Simulation summary

| Formula | Space group | Case | Functional | Remark | Result |
|---|---|---|---|---|---|
| CsRbAu2Br2F4 | Cm | - | DFT-PBEsol | without LO-TO splitting | highest zone-center phonon 579 cm⁻¹ |
| trigonal ZnAsSe | P-3m1 | - | DFT (r2SCAN) | - | density 4.631 g/cm³; mean distance to the nearest neighbour 2.432 Å; lattice constant a 3.954 Å; lattice constant c 11.61 Å; mean distance from the Zn site to its 4 nearest neighbours 2.422 Å |
| chalcopyrite AgAlSe2 | I-42d | +2% uniaxial strain along [100] | PET-OMAD-S (machine-learned potential) | - | energy relative to the unstrained cell 0.916 meV/atom; uniaxial stress, positive in tension 0.648 GPa |
| monoclinic SbSeCl | C2/m | biaxial ε_∥ = +1%, (100) plane | HISS+SOC | - | theoretical band gap 1.64 eV |